DFT results

We ran phonons alone in r2SCAN, at 300 K on CaCu5-type Cu5Sr (P6/mmm) and found that its r2SCAN electron mean free path at 300 K is 12.3 nm. We ran phonons alone in r2SCAN, at 300 K on tetragonal Ni2P2Sr (I4/mmm) and found that its r2SCAN electron mean free path at 300 K is 3.9 nm. We ran phonons alone in r2SCAN, at 300 K on tetragonal N2RhTh2 (I4/mmm) and found that its r2SCAN electron mean free path at 300 K is 12.9 nm. We ran phonons alone in r2SCAN, at 300 K on tetragonal Al3MgRh4 (I4/mmm) and found that its r2SCAN electron mean free path at 300 K is 73.6 nm. We ran phonons alone in r2SCAN, at 300 K on orthorhombic La2PdSn4 (Amm2) and found that its r2SCAN electron mean free path at 300 K is 5.3 nm. When tetragonal SiTeTi (P4/nmm) is calculated with phonons alone in r2SCAN, at 300 K, the r2SCAN electron mean free path at 300 K is 14.1 nm. When cubic Cd3La (Fm-3m) is calculated with phonons alone in r2SCAN, at 300 K, the r2SCAN electron mean free path at 300 K is 7.5 nm. When CaRhN (P42/mmc) is calculated with phonons alone in r2SCAN, at 300 K, the r2SCAN electron mean free path at 300 K is 12.2 nm.